Calculated properties

We ran GGA-PBEsol on monoclinic FeCo5 in Cm, monoclinic and found that its mean nearest-neighbour (NN) distance of cobalt for a coordination number of 12 is 2.454 Å.